Within DFT (r2SCAN), Au2IrCd3 (P4/mmm, No. 123) is found to have a mass density of 14.22 g/cc, an average distance from each atom to its closest neighbor of 2.851 Å, an a-axis lattice constant of 3.120 Å, a unit-cell edge length c of 11.07 Å and a ⟨d⟩ from the Cd site to its 14 NNs of 3.063 Å.
Zn2MgTe3 (P31m, No. 157) was studied in DFT (r2SCAN), where its mass density equals 4.913 g/cc, its average distance from each atom to its closest neighbor equals 2.670 Å, its a-axis lattice constant equals 7.616 Å, its unit-cell edge length c equals 7.239 Å and its ⟨d⟩ from the Te site to its 4 NNs equals 2.701 Å.